PBEsol run on intermetallic YNi4Cu8 in C2/m, monoclinic, neutral point defect Ni(Cu) (14-fold site), calculated in a cell of 26 atoms finished: electronic density of states near the Fermi level (within about 0.4 eV) = 0.671 states/eV per atom
PBEsol run on magnesium lanthanum indium nitride (MgLa2InN) in P4/mmm, tetragonal, point defect Pb(Mg), on 1 of 6 sublattice sites finished: electronic density of states near the Fermi level (within about 0.4 eV) = 0.451 states/eV per atom
r²SCAN run on titanium chromium gallium sulfide (Ti2Cr2GaS8) in Imm2, orthorhombic, point defect Se(S) (next to 2 Cr, 1 Ga and 1 Ti), on 1 of 16 sublattice sites finished: electronic density of states near the Fermi level (within about 0.4 eV) = 0.115 states/eV per atom, degree of spin polarisation around E_F = 64.69 %, cell spin magnetic moment = 13.92 Bohr magnetons, largest on-site spin moment = 2.803 Bohr magnetons
LDA run on titanium nickel silicide (Ti3Ni2Si3) in Cmcm, orthorhombic, neutral point defect V(Ni), calculated in a cell of 48 atoms finished: electronic density of states near the Fermi level (within about 0.4 eV) = 0.687 states/eV per atom
PBEsol run on YHf2Rh3 in P4/mmm, neutral Rh vacancy (13-fold site), 24-atom cell finished: electronic density of states near the Fermi level (within about 0.4 eV) = 0.751 states/eV per atom
r2SCAN+SOC run on intermetallic Pt2Pd8Bi in P-1, triclinic finished: electronic density of states near the Fermi level (within about 0.4 eV) = 1.116 states/eV per atom
HISS run on rubidium scandium bismuth selenide (Rb2Sc2Bi2Se) in I4/mmm, tetragonal, neutral point defect V(Se), calculated in a cell of 35 atoms finished: electronic density of states near the Fermi level (within about 0.4 eV) = 0.174 states/eV per atom
r²SCAN run on Au7Ag2In2 in C2/m finished: electronic density of states near the Fermi level (within about 0.4 eV) = 0.296 states/eV per atom
HISS run on titanium nickel phosphide (Ti4Ni2P3) in Amm2, orthorhombic, vanadium incorporated on the Ti sublattice (site 1 of 3), on 1 of 16 sublattice sites finished: electronic density of states near the Fermi level (within about 0.4 eV) = 0.340 states/eV per atom
OFR2 run on intermetallic IrPt2Al3 in I4/mmm, tetragonal, neutral point defect V(Al) (next to 4 Al, 2 Ir and 6 Pt), calculated in a cell of 24 atoms finished: electronic density of states near the Fermi level (within about 0.4 eV) = 0.226 states/eV per atom
r2SCAN+SOC run on Cu2HgGeSe2Te2 in C2, monoclinic, point defect As(Te), on 1 of 8 sublattice sites finished: electronic density of states near the Fermi level (within about 0.4 eV) = 0.285 states/eV per atom
OFR2 run on Zr5C4N in Immm, orthorhombic, neutral point defect N(C) (site 1 of 2), calculated in a cell of 30 atoms finished: electronic density of states near the Fermi level (within about 0.4 eV) = 0.181 states/eV per atom
BEEF-vdW run on Ba3NiRu2Ir3As6 in F222, orthorhombic finished: electronic density of states near the Fermi level (within about 0.4 eV) = 0.583 states/eV per atom
LDA run on intermetallic Ca2Au4AgGa3 in P-4m2, tetragonal, point defect Al(Ga) (8-fold site), doped with 16.7% aluminum finished: electronic density of states near the Fermi level (within about 0.4 eV) = 0.430 states/eV per atom
PBEsol run on ScPtGa in P-6m2, Nb substituting for Sc, 1 in 12 finished: electronic density of states near the Fermi level (within about 0.4 eV) = 0.580 states/eV per atom
r2SCAN+SOC run on intermetallic TiPt2CuAl2 in P2/m, monoclinic, neutral point defect Ti(Pt) (13-fold site), calculated in a cell of 36 atoms finished: electronic density of states near the Fermi level (within about 0.4 eV) = 0.480 states/eV per atom
r²SCAN run on barium titanium sulfide (BaTi4S8) in R-3m, rhombohedral, neutral point defect V(Ti) (site 1 of 2), calculated in a cell of 26 atoms finished: electronic density of states near the Fermi level (within about 0.4 eV) = 0.434 states/eV per atom
r2SCAN+rVV10 run on Sr2Pt5Ag5 in Pmmm finished: electronic density of states near the Fermi level (within about 0.4 eV) = 0.347 states/eV per atom
v2-sregTM run on intermetallic LaZnAl in P4/nmm, tetragonal, point defect Y(La), doped with 12.5% yttrium finished: electronic density of states near the Fermi level (within about 0.4 eV) = 0.799 states/eV per atom
HSE06+D3(BJ) run on 1T-TiSe2 in P-3m1, trigonal, point defect Au(Ti), on 1 of 9 sublattice sites finished: electronic density of states near the Fermi level (within about 0.4 eV) = 0.213 states/eV per atom
r²SCAN run on calcium manganese nitride (Ca3MnN4) in Pmn21, orthorhombic finished: electronic density of states near the Fermi level (within about 0.4 eV) = 0.270 states/eV per atom, degree of spin polarisation around E_F = 99.78 %, largest on-site spin moment = 0.915 Bohr magnetons
GFN1-xTB (tight binding) run on NbSi4C5 in I-4m2, tetragonal, point defect B(C) (site 2 of 3), on 1 of 25 sublattice sites finished: electronic density of states near the Fermi level (within about 0.4 eV) = 0.381 states/eV per atom
PBEsol run on Ti2Nb6GaB7 in Cm, close pair finished: electronic density of states near the Fermi level (within about 0.4 eV) = 0.314 states/eV per atom, pair interaction energy (negative = attractive) = 0.223 eV
rMS-RPBEl run on Hf4BiAsP2 in P-6m2, hexagonal, point defect Ta(Hf) (3-fold site), on 1 of 16 sublattice sites finished: electronic density of states near the Fermi level (within about 0.4 eV) = 0.251 states/eV per atom